DFT results

β-Si3N4 (space group P63/m, #176), defect pair of a phosphorus dopant on a silicon site and a titanium dopant on a silicon site (P_Si–Ti_Si), charge -2, C1 symmetry, local vibrational mode: the only one found about its light atoms, mostly of atoms other than the defect's P, in a phonon gap
functional: HSE06 at r²SCAN's lattice
remark: its lab check passed, but had no case like this
ν_harm: 807 1/cm